Calculated properties

PBEsol run on Cs4Ag2AsSb (Amm2, No. 38) finished: calculated band-gap energy = 1.03 eV
LDA run on Al2TeO6 (P-31m, No. 162), biaxially strained by +1.5% in the (11-20) plane finished: hole effective mass mh* harmonically averaged over directions = 0.887 m0
PET-OMAD-S+D3(BJ) (machine-learned potential) run on C6H4N2Se (P21/c), at 6 GPa finished: lowest zone-center optical phonon frequency (negative if imaginary) = 43.96 cm^-1
PET-OMat-S (machine-learned potential) run on Sn6Al2PN (C2/m) finished: lowest zone-center optical phonon frequency (negative if imaginary) = -174.3 cm^-1